Simulation summary

crystal	symmetry	method	remark	formation energy from the elements [eV atom⁻¹]
Hf2SnSe6	P-3m1, No. 164	MS2	doubtful: it includes the strain energy of another functional's geometry	-1.04